When CuI2 (P42/nmc) is calculated with DFT-LDA, the electronic density of states near the Fermi level (within about 0.2 eV) is 1.002 states/eV per atom, the Hill-averaged shear modulus GH is 7.09 GPa, the Young's modulus (Voigt–Reuss–Hill average) is 19.29 GPa, the C11 is 39.50 GPa, the C12 is 18.79 GPa and the C13 is 18.54 GPa.

We ran DFT-LDA on cubic TiNbBr₆ (#225) (at 1 GPa) and found that its electronic density of states near the Fermi level (within about 0.2 eV) is 0.609 states/eV per atom and its maximum site-projected spin moment is 0.000 Bohr magnetons.